Computed values

We ran HSE06@PBE on neutral antisite Sb on the Ta sublattice (SbTa) in monoclinic O₅SbTa in Pm (calculated in a cell of 28 atoms) and found that its calculated largest energy gap near the Fermi level is 2.731 eV and its calculated energy separation between the highest filled and lowest empty states is 2.731 eV.
We ran PBE0@PBE on a neutral O vacancy (site 1 of 4) in CaGa4O7 in C2/c (24-atom cell) and found that its calculated largest energy gap near the Fermi level is 4.379 eV and its calculated energy separation between the highest filled and lowest empty states is 4.379 eV.
When a neutral O vacancy defect (VO) in rhombohedral Ba₂LaO₆Ta in R-3 (calculated in a cell of 40 atoms) is calculated with PBE0@PBE, the calculated largest energy gap near the Fermi level is 3.828 eV and the calculated energy separation between the highest filled and lowest empty states is 1.919 eV.
When trigonal Al₂AsP in P3m1 is calculated with HSE, the calculated largest energy gap near the Fermi level is 2.017 eV and the calculated energy separation between the highest filled and lowest empty states is 2.017 eV.